Q: What does DFT (r2SCAN) give for monoclinic ordered Al0.5Ga0.5VSe4 (C2) (remark: doubtful: it includes the strain energy of another functional's geometry)?
A: The mixing enthalpy with respect to I-4 GaVSe4 and I-4 AlVSe4 is -0.300 meV per atom.